Simulation summary

Formula	Symmetry	Case	Functional	Remark	Result
orthorhombic WMg3N4	Pmn21, orthorhombic	vanadium substituting for W, on 1 of 4 sublattice sites	LAK	doubtful: it includes the strain energy of another functional's geometry	energy of substitution 1.66 eV
HfTiInN	P-3m1	neutral N vacancy (next to 6 Ti), 32-atom cell	DFT-PBEsol	-	DOS within ~0.4 eV of E_F 0.534 states/eV per atom
monoclinic AlV8Ge2(001) slab	C2/m, monoclinic	d_slab = 5.6 Å	DFT-PBEsol	-	γ_surf 2.66 J m-2
Pd5Ag4	I4/mmm	neutral Ag vacancy, 27-atom cell	DFT-PBEsol	-	DOS within ~0.4 eV of E_F 0.788 states/eV per atom
rhombohedral NbTa6(10-10) slab	R-3, rhombohedral	d_slab = 10.6 Å	vdW-DF	-	DOS within ~0.2 eV of E_F 1.266 states/eV per atom
Hf3Zr5C2N2	C2	-	MACE-MPA-0 (machine-learned potential)	-	mean atomic volume 16.4 A^3/atom
monoclinic Zn3MgS2Se2	Pm, monoclinic	-	DFT-PBEsol	-	E_form -0.88 eV atom⁻¹
monoclinic NbLi2O3(010) slab	C2/m, monoclinic	d_slab = 4.4 Å	DFT (r2SCAN)	-	electron affinity (EA) 2.25 eV
tetragonal AgNiCaGe	P4/nmm, tetragonal	Ga_Ge defect, on 1 of 8 sublattice sites	DFT-PBEsol	-	DOS within ~0.4 eV of E_F 0.595 states/eV per atom
rhombohedral ordered Ga0.8Al0.2P(11-20) slab	R3m, rhombohedral	d_slab = 5.8 Å	HSEsol	-	electron affinity (EA) 4.90 eV
orthorhombic RuNbP(010) slab	Pnma, orthorhombic	d_slab = 7.4 Å	WC	-	DOS within ~0.2 eV of E_F 0.745 states/eV per atom
trigonal LuY3La2O9	P3m1, trigonal	neutral Lu_Y defect (site 2 of 3), pure-element reservoirs, 45-atom supercell	MACE-MPA-0 (machine-learned potential)	-	formation energy -0.18 eV